Ge0.875Sn0.125/Si0.46875Ge0.53125 on Si0.5Ge0.5(001) / HSE06+SOC / electron barrier from the first layer into the second: -0.0749 eV / hole barrier from the first layer into the second: 0.746 eV / theoretical second layer's gap: 0.965 eV
tetragonal titanium aluminide (101) deposited on hexagonal InGaO3(0001) / r2SCAN+rVV10 with HSE06 band edges (remark: this method failed a lab check: a barrier's change between two metals on one substrate) / electron barrier: -0.165 eV / hole barrier: 3.46 eV
tungsten(110)/lithium niobate-structured lithium tantalate (10−10) interface / r2SCAN+rVV10 with HSE06 band edges / electron barrier: 1.02 eV
cubic neodymium monotelluride (100)/hexagonal molybdenum disulfide (0001) interface / r2SCAN+rVV10 (remark: this method failed a lab check: work of separation) / work of separation: 0.637 J/m²
Fm-3m Ir(111) on P63/mmc Li3P(0001) / r2SCAN+rVV10 with HSE06 band edges (remark: this method failed a lab check: a barrier's change between two metals on one substrate) / electron barrier: 0.755 eV / hole barrier: 0.530 eV
orthorhombic platinum silicide (011)/orthorhombic platinum monogermanide (011) interface / r2SCAN+rVV10 / work of separation: 2.69 J/m² / shortest distance across: 2.42 Å / contact potential: 0.131 eV
tetragonal KInTe2(110)/hexagonal SrIn2P2(0001) interface / r2SCAN+rVV10 / work of separation: 0.530 J/m² / shortest distance across: 3.05 Å / interface dipole: -2.19 eV
tin monoxide/bismuth oxyiodide van der Waals heterostructure / r2SCAN+rVV10 with HSE06 band edges / electron barrier from the lower sheet into the upper: 2.63 eV